Simulation summary

When ordered Zn0.4Hg0.6Te (space group I-4m2) is calculated with DFT-PBEsol, the Voigt–Reuss–Hill shear modulus is 17.06 GPa, the E_Hill is 45.42 GPa, the C11 is 71.56 GPa, the C12 is 25.02 GPa, the C13 is 38.07 GPa and the C33 is 58.89 GPa.
We ran PET-MAD-S 1.6 (machine-learned potential) on ordered Mg0.5Hg0.5S (space group Cm) and found that its Voigt–Reuss–Hill shear modulus is 20.03 GPa, its E_Hill is 52.85 GPa, its ν (Hill average) is 0.319, its aggregate compressional wave velocity V_P is 3.739 km s⁻¹, its speed of sound (shear waves, polycrystal) is 1.927 km s⁻¹ and its Debye temperature from elastic constants is 228.4 K.
We ran PET-OMAD-S (machine-learned potential) on HgZnSeS (space group Cc) and found that its Voigt–Reuss–Hill shear modulus is 21.79 GPa, its E_Hill is 58.44 GPa, its max. Γ phonon freq. (computed cell) is 305.8 cm^-1, its E_mix (ref. HgZnS2 and HgZnSe2, both I-42d) is 3.477 meV atom⁻¹, its ν (Hill average) is 0.341 and its aggregate compressional wave velocity V_P is 3.686 km s⁻¹.
We ran MACE-MPA-0 (machine-learned potential) on NaHg2GaTe4 (space group I-42m) and found that its Voigt–Reuss–Hill shear modulus is 8.85 GPa, its E_Hill is 23.97 GPa, its C11 is 40.65 GPa, its C12 is 24.27 GPa, its C13 is 23.44 GPa and its C33 is 28.90 GPa.
When RbKAuSb (space group Ama2) is calculated with DFT-PBEsol, the Voigt–Reuss–Hill shear modulus is 7.53 GPa, the E_Hill is 19.78 GPa, the ν (Hill average) is 0.313, the aggregate compressional wave velocity V_P is 2.284 km s⁻¹, the speed of sound (shear waves, polycrystal) is 1.191 km s⁻¹ and the Debye temperature from elastic constants is 121.7 K.
When Cd2Zn2Se3Te (space group Cm) is calculated with PET-OMAD-S (machine-learned potential), the Voigt–Reuss–Hill shear modulus is 19.50 GPa, the E_Hill is 52.05 GPa, the ν (Hill average) is 0.334, the aggregate compressional wave velocity V_P is 3.732 km s⁻¹, the speed of sound (shear waves, polycrystal) is 1.862 km s⁻¹ and the Debye temperature from elastic constants is 208.4 K.
When LuInSe2 (space group R-3m) is calculated with PET-OMat-S (machine-learned potential), the Voigt–Reuss–Hill shear modulus is 22.21 GPa, the E_Hill is 55.99 GPa, the C11 is 70.15 GPa, the C12 is 19.50 GPa, the C13 is 25.29 GPa and the C33 is 70.66 GPa.
When Zr2HgI2Br2 (space group C2/m) is calculated with PET-OMAD-S (machine-learned potential), the Voigt–Reuss–Hill shear modulus is 8.18 GPa, the E_Hill is 20.48 GPa, the ν (Hill average) is 0.251, the aggregate compressional wave velocity V_P is 2.036 km s⁻¹, the speed of sound (shear waves, polycrystal) is 1.174 km s⁻¹ and the Debye temperature from elastic constants is 122.5 K.
We ran PET-OMat-S+D3(BJ) (machine-learned potential) on MgZn2SeTe2 (space group P3m1) and found that its Voigt–Reuss–Hill shear modulus is 17.94 GPa, its E_Hill is 47.65 GPa, its C11 is 72.87 GPa, its C12 is 32.57 GPa, its C13 is 28.97 GPa and its C33 is 89.01 GPa.
We ran PET-OMAD-S+D3(BJ) (machine-learned potential) on CsKCa2Sb2 (space group P4mm) and found that its Voigt–Reuss–Hill shear modulus is 9.73 GPa, its E_Hill is 25.50 GPa, its C11 is 42.82 GPa, its C12 is 9.88 GPa, its C13 is 15.42 GPa and its C33 is 34.18 GPa.
When Mg2HgZn2Se5 (space group R3m) is calculated with PET-OMat-S (machine-learned potential), the Voigt–Reuss–Hill shear modulus is 17.91 GPa, the E_Hill is 47.74 GPa, the C11 is 72.42 GPa, the C12 is 36.69 GPa, the C13 is 31.17 GPa and the C33 is 85.09 GPa.
We ran PET-OMat-S (machine-learned potential) on Mg2YPd2 (space group I4/mmm) and found that its Voigt–Reuss–Hill shear modulus is 17.81 GPa, its E_Hill is 49.49 GPa, its C11 is 83.13 GPa, its C12 is 71.39 GPa, its C13 is 60.27 GPa and its C33 is 128.5 GPa.
We ran PET-MAD-S 1.6 (machine-learned potential) on AlVO4 (space group Fd-3m) and found that its Voigt–Reuss–Hill shear modulus is 66.20 GPa, its E_Hill is 178.7 GPa, its C11 is 323.6 GPa, its C12 is 93.22 GPa, its C13 is 179.8 GPa and its C33 is 235.3 GPa.
When Mn4Co3Ni (space group P4/mmm) is calculated with MACE-MPA-0 (machine-learned potential), the Voigt–Reuss–Hill shear modulus is 93.41 GPa, the E_Hill is 236.9 GPa, the C11 is 239.9 GPa, the C12 is 135.0 GPa, the C13 is 133.8 GPa and the C33 is 248.8 GPa.
When Sr2HfAlO6 (space group Fm-3m) is calculated with PET-OMAD-S (machine-learned potential), the Voigt–Reuss–Hill shear modulus is 80.18 GPa, the E_Hill is 206.3 GPa, the C11 is 292.6 GPa, the C12 is 95.51 GPa, the C44 is 69.84 GPa and the ν (Hill average) is 0.287.
When PdAgN2 (space group P63/mmc) is calculated with MACE-MPA-0 (machine-learned potential), the Voigt–Reuss–Hill shear modulus is 41.68 GPa, the E_Hill is 113.3 GPa, the C11 is 165.2 GPa, the C12 is 84.42 GPa, the C13 is 117.8 GPa and the C33 is 316.9 GPa.
We ran PET-MAD-S 1.6 (machine-learned potential) on NaSrSb (space group F-43m) and found that its Voigt–Reuss–Hill shear modulus is 14.59 GPa, its E_Hill is 36.91 GPa, its C11 is 49.08 GPa, its C12 is 14.75 GPa, its C44 is 13.08 GPa and its ν (Hill average) is 0.265.
We ran PET-MAD-S 1.6 (machine-learned potential) on K6PbGeSe6 (space group Cm) and found that its Voigt–Reuss–Hill shear modulus is 9.87 GPa, its E_Hill is 24.91 GPa, its max. Γ phonon freq. (computed cell) is 290.4 cm^-1, its E_mix (ref. K3GeSe3 and K3PbSe3, both C2/m) is -6.766 meV atom⁻¹, its ν (Hill average) is 0.262 and its aggregate compressional wave velocity V_P is 2.965 km s⁻¹.
We ran MACE-MPA-0 (machine-learned potential) on ordered Mo0.5W0.5V2 (space group F-43m) and found that its Voigt–Reuss–Hill shear modulus is 83.97 GPa, its E_Hill is 222.5 GPa, its C11 is 308.6 GPa, its C12 is 163.8 GPa, its C44 is 92.73 GPa and its ν (Hill average) is 0.325.
We ran PET-OMAD-S (machine-learned potential) on Ca2SrO3 (space group P-3m1) and found that its Voigt–Reuss–Hill shear modulus is 69.89 GPa, its E_Hill is 170.9 GPa, its C11 is 191.2 GPa, its C12 is 57.10 GPa, its C13 is 57.29 GPa and its C33 is 198.8 GPa.
We ran PET-MAD-S 1.6 (machine-learned potential) on Ba4AgAu3Sb4 (space group C2) and found that its Voigt–Reuss–Hill shear modulus is 25.96 GPa, its E_Hill is 65.83 GPa, its max. Γ phonon freq. (computed cell) is 154.4 cm^-1, its E_mix (ref. BaAgSb and BaAuSb, both I41md) is 1.530 meV atom⁻¹, its ν (Hill average) is 0.268 and its aggregate compressional wave velocity V_P is 3.283 km s⁻¹.
We ran DFT-PBEsol on HfNi6Al (space group P-6m2) and found that its Voigt–Reuss–Hill shear modulus is 71.96 GPa, its E_Hill is 192.7 GPa, its C11 is 299.7 GPa, its C12 is 157.0 GPa, its C13 is 134.4 GPa and its C33 is 347.8 GPa.
We ran PET-MAD-S 1.6 (machine-learned potential) on ordered Hf0.5Ti0.5Al2 (space group F-43m) and found that its Voigt–Reuss–Hill shear modulus is 95.78 GPa, its E_Hill is 222.8 GPa, its C11 is 244.8 GPa, its C12 is 43.09 GPa, its C44 is 92.52 GPa and its ν (Hill average) is 0.163.
We ran PET-OMat-S (machine-learned potential) on Ca6ZrO8 (space group Fm-3m) and found that its Voigt–Reuss–Hill shear modulus is 62.32 GPa, its E_Hill is 153.1 GPa, its C11 is 172.9 GPa, its C12 is 54.18 GPa, its C44 is 64.39 GPa and its ν (Hill average) is 0.228.
We ran MACE-MPA-0+D3(BJ) (machine-learned potential) on LiNbOsGe (space group F-43m) and found that its Voigt–Reuss–Hill shear modulus is 75.14 GPa, its E_Hill is 204.4 GPa, its C11 is 289.3 GPa, its C12 is 221.4 GPa, its C44 is 126.9 GPa and its ν (Hill average) is 0.360.
We ran DFT-PBEsol on LaGeNO2 (space group Imma) and found that its Voigt–Reuss–Hill shear modulus is 95.19 GPa, its E_Hill is 244.2 GPa, its ν (Hill average) is 0.283, its aggregate compressional wave velocity V_P is 6.499 km s⁻¹ and its speed of sound (shear waves, polycrystal) is 3.576 km s⁻¹.
When AgCdAlS3 (space group Cm) is calculated with SevenNet-0 (machine-learned potential), the Voigt–Reuss–Hill shear modulus is 17.11 GPa, the E_Hill is 46.54 GPa, the ν (Hill average) is 0.360, the aggregate compressional wave velocity V_P is 4.372 km s⁻¹, the speed of sound (shear waves, polycrystal) is 2.046 km s⁻¹ and the Debye temperature from elastic constants is 240.2 K.
When Cs3ClBr2 (space group P-3m1) is calculated with PBEsol+SOC, the Voigt–Reuss–Hill shear modulus is 5.95 GPa, the E_Hill is 15.52 GPa, the C11 is 20.82 GPa, the C12 is 7.73 GPa and the C13 is 11.07 GPa.
We ran PET-OMat-S (machine-learned potential) on Sc4Bi3SbSe4 (space group I4mm) and found that its Voigt–Reuss–Hill shear modulus is 28.03 GPa, its E_Hill is 70.90 GPa, its max. Γ phonon freq. (computed cell) is 226.0 cm^-1, its E_mix (ref. ScSbSe and ScBiSe, both P4/nmm) is 1.456 meV atom⁻¹, its ν (Hill average) is 0.265 and its aggregate compressional wave velocity V_P is 3.599 km s⁻¹.
When Ti6IrSb (space group Pm-3) is calculated with HISS, the Voigt–Reuss–Hill shear modulus is 59.63 GPa, the E_Hill is 159.8 GPa, the max. Γ phonon freq. (computed cell) is 370.2 cm^-1, the E_mix (ref. Ti3Ir and Ti3Sb, both Pm-3n) is -48.09 meV atom⁻¹, the ν (Hill average) is 0.340 and the aggregate compressional wave velocity V_P is 5.679 km s⁻¹.
When CdSb2 (space group Pna21) is calculated with PET-OMAD-S (machine-learned potential), the Voigt–Reuss–Hill shear modulus is 10.64 GPa, the E_Hill is 29.07 GPa, the ν (Hill average) is 0.366, the aggregate compressional wave velocity V_P is 2.996 km s⁻¹, the speed of sound (shear waves, polycrystal) is 1.377 km s⁻¹ and the Debye temperature from elastic constants is 141.1 K.
We ran MACE-MPA-0 (machine-learned potential) on InAlWO6 (space group P-31c) and found that its Voigt–Reuss–Hill shear modulus is 75.86 GPa, its E_Hill is 196.3 GPa, its C11 is 312.4 GPa, its C12 is 130.3 GPa, its C13 is 97.18 GPa and its C33 is 199.7 GPa.